First-principles data

W₃TiV₂C₆ (No. 156) | PET-OMAD-S (machine-learned potential) | mean atomic volume 9.7 Å³ per atom
CaMg₃O₄ (No. 65) | HSE | mean atomic volume 10.4 Å³ per atom
ordered V₃Ge₀.₅Si₀.₅ (No. 200) | r²SCAN | mean atomic volume 13.0 Å³ per atom
Zr₂SiSb₃ (No. 115) | MS2 | mean atomic volume 21.6 Å³ per atom
Ga2NAs (P3m1), -1% biaxial strain in the (0001) plane | rMS-RPBEl | mean atomic volume 16.9 Å³ per atom
Sr₂NiAu₃Zn₄ (No. 38) | r²SCAN | mean atomic volume 20.4 Å³ per atom
PdAu₇ (No. 225) | HSE | mean atomic volume 17.2 Å³ per atom
Pb₃MgSe₂Te₂ (No. 160) | HSE | mean atomic volume 29.7 Å³ per atom
zinc-blende MgSe (No. 216) | r²SCAN | mean atomic volume 26.2 Å³ per atom
AuGe₂ (No. 15) | HSE | mean atomic volume 18.6 Å³ per atom
ZrSiC₂ (No. 156), at 2.5 GPa | DFT-LDA | mean atomic volume 12.7 Å³ per atom
InGa₅P₃Sb₃ (No. 156), (112̄0) biaxial strain, ε = -1% | GGA-PBEsol | mean atomic volume 24.8 Å³ per atom
MoPt (P4/mmm) | GGA-PBEsol | mean atomic volume 14.9 Å³ per atom
In₄AlN₄Sb (No. 160) | GGA-PBEsol | mean atomic volume 17.6 Å³ per atom
ordered Ga₀.₅Al₀.₅N (No. 160), (0001) biaxial strain, ε = +2.4% | GGA-PBEsol | mean atomic volume 11.4 Å³ per atom
Cd4SnSe2Te3 (R3m) | HSE | mean atomic volume 26.6 Å³ per atom
Cd₆SeTe₅ (No. 146) | r²SCAN | mean atomic volume 34.1 Å³ per atom
SrTiF6 (Fm-3m) | GGA-PBEsol | mean atomic volume 19.5 Å³ per atom
Rb2PdO2 (Cmc21) | MACE-MPA-0 (machine-learned potential) | mean atomic volume 19.6 Å³ per atom
HfPb₃O₈ (No. 71) | r²SCAN | mean atomic volume 13.7 Å³ per atom
ordered Nb₂Te₀.₂₅S₀.₇₅ (No. 107) | rVV10 | mean atomic volume 19.6 Å³ per atom
YVS₄ (No. 2), at 3 GPa | LDA+U | mean atomic volume 20.6 Å³ per atom
CaRu₂Al₃ (No. 123) | GGA-PBEsol | mean atomic volume 16.2 Å³ per atom
Sc₃AlGeO₈ (No. 8) | r²SCAN | mean atomic volume 11.3 Å³ per atom